First-principles data

Within PBE, YScN₂(110) (space group #123) (9.4 Å thick) is found to have an EA of 3.03 eV.